{"formula": "Al1 Ba1 La1 O4", "sg": "P2_12_12_1", "xc": "HSE06", "calculated bandgap [eV]": 6.11}
{"formula": "Ca1 Ir1 O6 Sr2", "sg": "Fm-3m", "xc": "r2SCAN", "cell volume per atom [Å³/atom]": 13.9}